[PBEsol] SrZrTe6, freestanding sheet, +1.2% biaxial strain in its plane: theoretical band gap = 0.00 eV